Crystal	Space group	Functional	Remark	B/G	P-wave velocity VP [km/s]	Transverse sound velocity [km/s]	Debye velocity [km/s]	Debye temperature [K]	Minimum lattice thermal conductivity κ_min [W m⁻¹ K⁻¹]
Y5Hf3N8	R-3m	DFT (r2SCAN)	metallic, and in good metals electrons carry most of the heat	1.36	6.97	4.24	4.69	589	1.5
NH₄Zn(HPO₄)(H₂PO₄)	P2₁/c, #14	r2SCAN+rVV10	-	1.97	4.55	2.50	2.79	391	1.2
FeCo2Pt6	Fmmm	DFT (r2SCAN)	metallic, and in good metals electrons carry most of the heat	2.50	4.54	2.32	2.60	320	0.87
Mg₂ZrPd	F-43m, #216	DFT (r2SCAN)	metallic, and in good metals electrons carry most of the heat	2.11	5.19	2.80	3.12	351	0.86
Bi₃O₄F	P2/c, #13	DFT (r2SCAN)	-	2.16	2.58	1.38	1.54	175	0.43
Ca6Mg23	Fm-3m	DFT (r2SCAN)	metallic, and in good metals electrons carry most of the heat	1.65	5.87	3.40	3.77	376	0.79
InGaSeS	P3m1, #156	r2SCAN+rVV10	-	1.74	3.30	1.88	2.09	212	0.46
NaGd(SO4)2	P21/m	DFT (r2SCAN)	-	1.82	4.37	2.46	2.74	347	0.94
Sr₃Rh₂Zn	R-3c, #167	DFT (r2SCAN)	metallic, and in good metals electrons carry most of the heat	2.26	3.74	1.98	2.21	217	0.47
thallium(III) iodate	R-3, #148	r2SCAN+rVV10	-	2.42	3.16	1.63	1.83	220	0.58
Pr₂TiO₅	Pnma, #62	DFT (r2SCAN)	-	2.35	6.12	3.19	3.56	429	1.1
Sc₈PdAu₂	C2/m, #12	DFT (r2SCAN)	metallic, and in good metals electrons carry most of the heat	2.11	4.68	2.53	2.82	302	0.70
Mg₂NiPd	P4/mmm, #123	DFT (r2SCAN)	metallic, and in good metals electrons carry most of the heat	2.44	5.06	2.60	2.92	354	0.95
Y₄AuGa₁₂	Im-3m, #229	DFT (r2SCAN)	metallic, and in good metals electrons carry most of the heat	1.65	4.59	2.66	2.95	330	0.78
HfPd₆Ag	P4/mmm, #123	DFT (r2SCAN)	metallic, and in good metals electrons carry most of the heat	3.14	4.44	2.10	2.36	281	0.77
BiThTe	P4/nmm, #129	r2SCAN+rVV10	metallic, and in good metals electrons carry most of the heat	2.30	3.37	1.77	1.98	187	0.39
CaNi2In2	C2/m	DFT (r2SCAN)	metallic, and in good metals electrons carry most of the heat	2.60	4.09	2.07	2.32	254	0.62
Sn₆Te₅S	C2/m, #12	r2SCAN+rVV10	-	1.60	3.73	2.18	2.41	230	0.46
RhPd₂Sb₄	C2/m, #12	DFT (r2SCAN)	metallic, and in good metals electrons carry most of the heat	2.35	4.31	2.25	2.52	269	0.63
Nb₄Rh₃Pt₂	C2/m, #12	DFT (r2SCAN)	metallic, and in good metals electrons carry most of the heat	2.58	5.39	2.72	3.05	363	0.96
MnCr₂TiSe₆	R3, #146	DFT (r2SCAN)	-	2.09	4.79	2.59	2.89	313	0.73
AcNbO₄	I4₁/a, #88	DFT (r2SCAN)	-	3.05	4.78	2.28	2.57	308	0.84
Ba₄Ta₂O₉	P-3c1, #165	DFT (r2SCAN)	-	3.15	4.20	1.98	2.23	257	0.68
Y₃Au₂Zn₉	Immm, #71	DFT (r2SCAN)	metallic, and in good metals electrons carry most of the heat	2.20	4.26	2.27	2.53	289	0.72
Hf₂FePt	P4/mmm, #123	DFT (r2SCAN)	metallic, and in good metals electrons carry most of the heat	3.03	4.06	1.95	2.19	253	0.67
Ni3TiTe4	P-43m	DFT (r2SCAN)	metallic, and in good metals electrons carry most of the heat	2.46	3.14	1.61	1.80	188	0.43
Ir2GaAl3	Pmc21	DFT (r2SCAN)	metallic, and in good metals electrons carry most of the heat	2.01	5.34	2.92	3.25	395	1.0
HfTiIr₆	P4/mmm, #123	DFT (r2SCAN)	metallic, and in good metals electrons carry most of the heat	1.77	5.29	3.00	3.34	405	1.0
FeVF6	R-3	r2SCAN+U	-	0.78	4.70	3.23	3.52	451	1.2
CsC₁₀	Im-3, #204	DFT (r2SCAN)	-	1.93	4.12	2.28	2.54	324	0.89
SrCoRuP₂	I-4m2, #119	DFT (r2SCAN)	metallic, and in good metals electrons carry most of the heat	1.84	5.46	3.06	3.41	391	0.96
Zr₂Mn₅B₄	Fmmm, #69	DFT (r2SCAN)	metallic, and in good metals electrons carry most of the heat	1.61	6.74	3.93	4.36	575	1.6